DFT results

With r²SCAN+rVV10, we obtain for the reaction HF(g) → HF(surface, split or whole) on fluorinated bixbyite Y2O3(111) (3.1 bridging F/nm²) after adsorption of 3.1 HF/nm² (1.94 nm² surface cell) (remark: not checked against measurements; a rebuilt layer, which a real surface needn't reach) an average ΔE of reaction over the coverage range from zero to the present coverage of -2.47 eV and a mean ΔE_rxn from 2.1 nm⁻² up to this coverage of -2.43 eV.